Computed values

Formula; Symmetry; Theory; Optical dielectric constant calculated with r2SCAN; measured
Se4 Si1 Sr2; Ama2; r2SCAN meta-GGA; 5.10; -
Cd1 O2 Rb2; Pbcn; r2SCAN meta-GGA; 3.43; -
hexagonal LaCl3; P63/m; r2SCAN meta-GGA; 3.55; electronic permittivity = 3.71 (hexagonal, single crystal, in the basal plane, IR reststrahlen reflection fit)
Hg2 Sb1 Te4 Tl1; R-3m; r2SCAN meta-GGA; 17.15; -
Pb2GaSbO6; R3; r2SCAN meta-GGA; 5.59; -
H1 Ni1 Rb1 Se2; P21/m; r2SCAN meta-GGA; 5.66; -
Be2GeSiN4; Pm; r2SCAN meta-GGA; 4.55; -
I6 Na2 Te1; P-31m; r2SCAN meta-GGA; 4.99; -
Cu1 Na2 P1; Cmcm; r2SCAN meta-GGA; 8.79; -
Ba2 Be2 Hf1 O6; Immm; r2SCAN meta-GGA; 3.95; -
Lu2 O4 Pb1; Pnma; r2SCAN meta-GGA; 5.20; -
In1 P1; -; r2SCAN meta-GGA; 9.73; electronic permittivity = 9.61 (zincblende, from oscillator fit, infrared reflectance)